First-principles data

DFT (LDA) gives the 16-formula-unit anatase TiO2 cell containing 1 substitutional Be_Ti and 2 interstitial H_i (most stable arrangement identified, cell fully relaxed at 0 GPa) (remark: the same calculation in r2SCAN+rVV10 missed its lab check; the rutile cell is partly reconstructed; the rutile cell can't hold a distortion that may lower it; these methods wrongly put other TiO2 phases below rutile) a total-energy difference (this phase minus rutile) of 2.2 meV per formula unit. B3LYP-D4/C-PCM with no outer waters predicts that aqueous [TiO(H2P2O7)(H2O)3] (distorted octahedral, singlet, ligand bound by 2 phosphoryl O, protonated at phosphoryl O ×2; ligand, in any protonation state: pyrophosphate) has a d(O–H) of the most positively charged hydrogen of 0.972 Å, a zero-point vibrational energy of 347.4 kJ/mol and a ligancy of Ti of 6. HSE06 ΔSCF on r2SCAN+rVV10 geometries predicts that a surface Hf atom (bonded to 6 O, and to N of the adsorbate; 1.5 Å below the adsorbate-free surface's top heavy atom) beside intact adsorbed NEt3 on hydroxylated monoclinic HfO2(-111) surface (2.3 terminal OH/nm², 2.3 bridging OH/nm²) (coverage 0.76 × 10¹⁴ cm⁻²) (remark: its lab check passed, but had no case like this; less sure for a transition metal in a compound) has a Hf 4f7/2 CLS relative to the substrate component of 0.27 eV. DFT (r2SCAN) predicts that an O dopant on a P site adjacent to a Ga-site vacancy in zinc blende GaP (ground-state structure at each charge state q) (remark: not checked against measurements) has a P_min (q = 0), lowest principal value of the elastic dipole tensor Pij (P > 0 for expansion) of -16.5 eV, a median of the three elastic dipole tensor eigenvalues for the defect with charge 0 (positive when the crystal tends to expand) of -16.5 eV and a largest eigenvalue of the defect force-dipole tensor at charge 0 (positive when the defect expands the lattice) of -1.2 eV. ωB97M-V//ωB97X-D3(BJ) gives the product complex of the gas-phase ligand exchange SiH2I2 + Al(C2H5)3 → SiHI2CH2CH3 + AlH(C2H5)2 (singlet) (remark: not checked against measurements) an enthalpy relative to the separated reactants at 298 K of -64.6 kJ/mol. DFT (r2SCAN) predicts that He_i diffusion in rock salt TiN (path: the lowest for long-range travel) (remark: not checked against measurements) has a migration energy of 0.78 eV, a migration volume (positive if pressure raises the barrier) of 2.2 Å³, a strain derivative of the migration barrier for biaxial strain in the (001) plane (tensile positive), minimum over orientations of -240 meV/%, a maximum ∂Em/∂ε_biax over orientations, (001) plane, tensile strain positive of 25 meV/%, a min. dE_m/dε over orientations (uniaxial stress ∥ [100], tensile ε > 0) of -99 meV/% and a maximum strain derivative of the migration barrier over orientations, uniaxial stress along [100] (tensile strain positive) of 119 meV/%. LAK + Boltzmann transport with a constant mean free path gives LuCoC2 (#38) (r2SCAN-optimized geometry with lattice parameters a < b < c) (remark: not checked against measurements) a transverse ordinary magnetoresistance Δρ/ρ0 (three-axis mean, B × mean free path = 100 T·nm) of 1.1 %, a transverse ordinary magnetoresistance Δρ/ρ0 (three-axis mean, B × mean free path = 1000 T·nm) of 35 %, an ordinary (orbital) longitudinal magnetoresistance averaged over three axes at a field–mean-free-path product of 100 T nm of 0.46 % and an ordinary (orbital) longitudinal magnetoresistance averaged over three axes at a field–mean-free-path product of 1000 T nm of 11 %. r2SCAN+rVV10 predicts that O3 adsorbed on α-cristobalite SiO2(101) with 2.4 × 10¹⁴ OSiMe3 and 2.4 × 10¹⁴ OH per cm² (molecular adsorption, coverage 0.61 nm⁻²) (remark: one of several forms of this termination; at best metastable, as a reacted form is lower in r2SCAN+rVV10) has an adsorption-induced deformation energy of the surface of 0.04 eV, an adsorbate preparation energy of 0.00 eV, an interaction energy of adsorbate and substrate frozen in their adsorbed geometries of -0.45 eV, a nonlocal dispersion component of E_ads of -0.20 eV, a zero-point energy change upon adsorption (ΔZPE) of 0.03 eV and a maximum harmonic frequency of the adsorbate of 1237 cm^-1. HSE06-D3(BJ)//r2SCAN+rVV10 gives the reaction Zn(CH3)* + F* + Al(CH3)3(g) → Zn(CH3)2* + AlF(CH3)2(g) at a top Zn atom (originally bonded to 5 F) on ZnF2(110) (1.65 nm² surface cell) (remark: not checked against measurements; a state may be metastable) a reaction energy of the ligand uptake step of 0.71 eV. rev-vdW-DF2//r2SCAN+rVV10 predicts that the reaction 2 N(surface) + 3/2 O2(g) → 3 O(surface) + N2(g) on rearranged form of bare β-Si3N4(0001), after replacing 2 N by 3 O at 2.0 places per nm² (1.50 nm² surface cell) (remark: not checked against measurements; a rebuilt layer, which a real surface needn't reach; its edge-sharing tetrahedra may be unusually reactive) has an integral reaction energy at this coverage, averaged from zero coverage of -10.83 eV. r2SCAN+rVV10 predicts that the band of the C-C stretch of CH bonded to two C (mixed with the bend of CH bonded to two C; the highest in wavenumber of 3 such; 2 modes per cell) at the reacting site after the step aniline → NHPh* + H* (aniline dissociates at a bond to H) on clean Cu(111) surface (cell area 0.9 nm²) (remark: such values missed their lab check in r2SCAN+rVV10; the product may have lower forms) has an intensity-weighted average harmonic wavenumber of 1595 cm^-1 and a harmonic band position after H → D exchange of 1555 cm^-1. r2SCAN+rVV10 gives a vacuum-separated Hf0.5Zr0.5O2 (112) slab containing 16 cation planes and constructed from the tetragonal structure (space group P42/nmc) (clean slab, Hf and Zr on alternating planes, indexed to a 3.6 × 3.6 × 5.2 Å bulk cell) (remark: this method missed its lab check; it may have no barrier to the lower form; only metastable) an interlayer relaxation between cation layers 7 and 8 relative to the bulk (numbered from the surface, averaged over both faces) of 0.1 % and an interlayer relaxation between cation layers 8 and 9 relative to the bulk (numbered from the surface, averaged over both faces) of -0.1 %. ωB97M-V/SMD//B3LYP-D4 with no outer waters predicts that [B(H3SiO4)(OH)3]⁻ in aqueous solution (tetrahedral, singlet, ligand bound by 1 O, protonated at O ×3; ligand, in any protonation state: silicate) has a B partial atomic charge (IAO) of 0.88 e, an intrinsic atomic orbital (IAO) charge of the H3SiO4 ligand of -0.55 e, an IAO group charge averaged over the hydroxide ligands of -0.44 e and a net atomic charge of the most positive H from IAO population analysis of 0.419 e. r2SCAN+rVV10 gives the reaction B-C + H2 → B-H + H-C of one molecule with one B-C bond in a-SiBCN (8 at.% H, Si28B24N54C8H10 supercell) (at one 1.61 Å bond picked as typical, with the attacked B bonded to 2 N and 1 C, and the leaving C to 1 B and 3 Si at angles of 102°, 110° and 132° to the bond, at the transition state) (remark: the glass is a bond-switching model; other bonds change too) an imag. freq. (rest of host fixed) of 1079 cm^-1, a distance between the attacked B and the leaving C of 2.00 Å, a B–H distance (attacked atom to the molecule's attacking atom) of 1.37 Å, a distance of the transferred hydrogen from the incoming molecule's attacking hydrogen of 0.98 Å and a distance between the leaving C and the transferred H of 1.54 Å. r2SCAN+rVV10 predicts that the reaction Zr-O + H2 → Zr-H + H-O of one molecule with one Zr-O bond in ZrO2 (amorphous) (minimum over the sampled bonds of this type) (remark: this method missed its lab check on reaction energies; a learned potential made the glass; the search is unsure in glasses with a metal; the attacked bond doesn't fully break; includes a lasting rearrangement of the glass) has a net reaction energy E_rxn (reference: molecule in vacuum and empty glass matrix, negative values favorable) of 0.39 eV. r2SCAN+rVV10 predicts that wurtzite AlN alloyed with Ca and Ti at 8.33% and 8.33% of the cation sites, respectively (stress-free, Al40Ca4Ti4N48 SQS supercell, one configuration, monodomain) (remark: this method missed its lab check) has a piezoelectric strain coefficient d33 of 8.1 pm/V, a piezoelectric strain coefficient d31 of -3.1 pm/V, a piezoelectric strain coefficient d15 of -3.1 pm/V and a d33,f (clamped film, along c) of 5.62 pm/V.